Calculations on Al1 As2 Ga4 Sb3 (space group Imm2) with HISS (remark: doubtful) yield a CBM effective mass of 0.15 mₑ.
With r2SCAN+rVV10, we obtain for Se5 Sn1 Zn4 (space group I$\bar{4}$m2) (remark: doubtful) a CBM effective mass of 0.51 mₑ.